DFT results

Task: estimate the transition-state theory with Eckart tunneling on PBE0-D3(BJ)//ωB97X-D3(BJ) result for AlCl3 + HBr → AlBrCl2 + HCl (gas-phase protonolysis) (remark: the same calculation in ωB97M-V missed its lab check on rates; overstated, as the saddle lies below the reactants).
Answer: common logarithm of the high-pressure limiting rate coefficient in cm³ molecule⁻¹ s⁻¹ at 100 °C -9.9, common logarithm of the high-pressure limiting rate coefficient in cm³ molecule⁻¹ s⁻¹ at 200 °C -10.4, common logarithm of the high-pressure limiting rate coefficient in cm³ molecule⁻¹ s⁻¹ at 300 °C -10.8 and common logarithm of the high-pressure limiting rate coefficient in cm³ molecule⁻¹ s⁻¹ at 400 °C -11.0

Task: estimate the transition-state theory with Eckart tunneling on r2SCAN-D4//ωB97X-D3(BJ) result for the gas-phase reaction SiBrI$_{3}$ + HI → SiI$_{4}$ + HBr (remark: the same calculation in ωB97M-V missed its lab check on rates).
Answer: common logarithm of the high-pressure limiting rate coefficient in cm³ molecule⁻¹ s⁻¹ at 100 °C -35.7, common logarithm of the high-pressure limiting rate coefficient in cm³ molecule⁻¹ s⁻¹ at 200 °C -30.9, common logarithm of the high-pressure limiting rate coefficient in cm³ molecule⁻¹ s⁻¹ at 300 °C -27.8 and common logarithm of the high-pressure limiting rate coefficient in cm³ molecule⁻¹ s⁻¹ at 400 °C -25.6